{"compound": "Fe2Si4O11", "space_group": "P-1", "system": "element: Li", "method": "r²SCAN+U", "average binding energy per Li atom in the voids [eV]": 2.61, "average Li insertion potential vs. Li metal [V]": 2.61, "volume increase of the Li-filled structure relative to the unfilled host [%]": -2.3, "energy above the convex hull of competing phases when fully loaded with lithium [meV per atom]": 61}